First-principles data

GaAs(110), with one OH on each top Ga and one H on each top As, etch step *Ga + *AsH + HCl(g) + H2O(g) → *Ga-Cl + *AsH-H + H2O(g) (HCl splitting its H-Cl bond over Ga and AsH, with H2O as the proton's relay), 1.35 nm² cell; r²SCAN+rVV10 (remark: not checked against measurements; other bonds change too; the surface is metastable, as it has a lower form); energy of reaction at the most favorable site found, from isolated reactants to desorbed products -0.24 eV
Ge(111), with one H on each top Ge atom, etch step (*Ge)3GeBr + Br(g) → (*Ge)2GeBr2 + *Ge• (Br• breaking the Ge-Ge back bond), 1.25 nm² cell; HSE06-D3(BJ)//r²SCAN+rVV10 (remark: not checked against measurements; its electronic state is in doubt; without the halogen atom's spin-orbit coupling); energy change from the separated reactants to the product -0.59 eV